DFT results

compound & space group & system & theory & remark & result \\
\hline
La$_{2}$MnSiO$_{6}$ & P$\bar{1}$ & - & PW91 & not the ground state; doubtful & mean electron mass 0.99 m_e \\
ordered HgSe$_{0.4}$Te$_{0.6}$ & R3m & (001)-plane biaxial strain: +3% & r²SCAN & - & volume 34 Å³/atom \\